Calculated properties

| Crystal | Case | Functional | Remark | Result |
|---|---|---|---|---|
| Si(111) with one Cl on each top Si atom | etch step (*Si)3SiCl + Br(g) → (*Si)2SiBrCl + *Si• (Br• breaking the Si-Si back bond), in-plane supercell area: 1.15 nm2 | r²SCAN+rVV10 | this method missed its lab check on barriers; semilocal DFT tends to lower or remove radicals' barriers; without the halogen atom's spin-orbit coupling | saddle-point energy relative to the separated reactants 0.75 eV |
| Y₂O₃ with an amorphous structure | reaction Y-O + NH3 → Y-NH2 + H-O of one molecule with one Y-O bond, a 2.33-Å bond chosen so that the product is low in energy, with 7 O on the attacked Y and 4 Y on the leaving O at 103°, 132° and 139° to the bond | rev-vdW-DF2 on r²SCAN+rVV10 geometries | barely checked against measurements; a learned potential made the glass; other bonds change too; probably about 0.2 eV too low, to judge by coupled cluster on molecules; the search is unsure in glasses with a metal; includes a lasting rearrangement of the glass | transition state energy ETS (referenced to the free gas and pristine glass) 0.63 eV |
| GeSe with an amorphous structure | reaction Ge-Ge + NH3 → Ge-NH2 + H-Ge of one molecule with one Ge-Ge bond, at one representative 2.47 Å bond, attacked Ge coordinated to 2 Se and 2 Ge, leaving Ge coordinated to 2 Se and 2 Ge at 91°, 102° and 151° to that bond | r²SCAN+rVV10 | barely checked against measurements; a learned potential made the glass; probably about 0.2 eV too low, to judge by coupled cluster on molecules | transition state energy ETS (referenced to the free gas and pristine glass) 2.11 eV; activation energy Ea from the lowest-energy pre-reaction state at the bond 2.17 eV |
| α-quartz SiO₂(0001) surface with 9.7 geminal OH groups per nm² | etch step (*O)2SiF(OH) + HF(g) + NH3(g) → (*O)2SiF2 + H2O(g) + NH3(g) (HF replacing OH, with NH3 as the proton's relay), lateral cell size: 1.44 nm² | HSE06-D3(BJ)//r²SCAN+rVV10 with a CCSD(T) cluster correction | r2SCAN+rVV10 missed its lab check on barriers; a higher saddle may lie on the way; the saddle covers only a later part of the step; the saddle may be that of another motion | saddle-point energy relative to the separated-reactant asymptote -0.46 eV |
| amorphous La2Hf2O7 | reaction La-O + H2O → La-OH + H-O of one molecule with one La-O bond, at one 2.5 Å bond picked for a low product, with the attacked La bonded to 7 O, and the leaving O to 2 Hf and 1 La at angles of 105° and 108° to the bond | PBE0-D3(BJ) on r²SCAN+rVV10 geometries | barely checked against measurements; a learned potential made the glass; other bonds change too; probably about 0.2 eV too low, to judge by coupled cluster on molecules; the search is unsure in glasses with a metal; the attacked bond doesn't fully break; the energy may include a settling of the glass | transition state energy ETS (referenced to the free gas and pristine glass) -0.15 eV |
| GeS₂ with an amorphous structure | reaction Ge-S + HCl → Ge-Cl + H-S of one molecule with one Ge-S bond, search over bonds of this kind, lowest result | rev-vdW-DF2 on r²SCAN+rVV10 geometries | barely checked against measurements; a learned potential made the glass; probably about 0.2 eV too low, to judge by coupled cluster on molecules; the molecule may have easier ways to react; the attacked bond doesn't fully break | transition state energy ETS (referenced to the free gas and pristine glass) -0.10 eV |